| Formula | Functional | Remark | E_form (ref. CH4(g), H2O(g), H2(g)) [eV] |
|---|---|---|---|
| CCC(C)CCHCO adsorbed on Ru(10-11) | RPBE//rev-vdW-DF2 | the same calculation in rev-vdW-DF2 missed its lab check | 11.29 |